{"compound": "ordered CdS₀.₂Te₀.₈", "space_group": "#119", "system": "(100) facet, 9.0 Å thick film", "method": "DFT-PBEsol", "specific surface energy [J m-2]": 0.27}